Calculated properties

Formula, Space group, Method, Result, experiment
orthorhombic bismuth oxide fluoride, Pnma, r2SCAN+D4, computed band-gap energy 3.9 eV, BiOF (P4/nmm): band gap 3.64 eV
cubic Ta3Zn2InC, Fd-3m, r²SCAN, volumetric mass density 12.62 g/cm³; energy relative to competing phases 69 meV/atom; atomization energy per atom 5.56 eV per atom; electronic DOS g(E_F) 0.32 per eV per atom, -
rhombohedral HfTa2VRe4, R-3m, r²SCAN, net magnetization 0.0 μB/atom, -
tetragonal Nb3V5O20, P4/n, r2SCAN+U, net magnetization 0.0 μB/atom, -